First-principles data

wurtzite aluminum nitride (P6_3mc, hexagonal), Sc–N defect pair (Sc_Al–N_i), charge 0, spin 1/2, about Cs symmetry, nucleus: Al with 4 N at 1.87 to 1.90 Å, 4.49 Å from the atom with the most spin, mean of 2 alike / HSE06 (remark: the isotropic part lacks core polarization) / principal ²⁷Al hyperfine coupling of smallest magnitude: 10.7 MHz / principal ²⁷Al hyperfine coupling of second-largest magnitude: 10.9 MHz / largest-magnitude principal value of the ²⁷Al hyperfine tensor: 14.6 MHz